Compound; Theory; Remark; Inverse interface capacitance with relaxed ions [m²/F]; Added equivalent oxide thickness with relaxed ions [Å]
LaOCl(001) [P4/nmm]/W(100) [Im-3m]; r2SCAN+rVV10; "an idealized interface; this method failed its lab check"; -1.0; -0.3
Pnma SrZrO3(010) on Pnma SrRuO3(010); r2SCAN+rVV10; "it rests on a soft mode; an idealized interface; this method failed its lab check"; 0.7; 0.3